At the BEEF-vdW on rev-vdW-DF2 geometries level, an ordered monolayer of the amine C10H6F17N (R-NH2 → RNH2*, R = 1H,1H,2H,2H-perfluorodecyl) on bare θ-TaN(0001), ending in Ta (3.84 molecules per nm², 2 per cell) (remark: not checked against measurements; the uncoated surface has a lower, rebuilt form) shows a grafting energy per molecule from the vapour onto the ungrafted surface (favourable when negative) of -1.81 eV.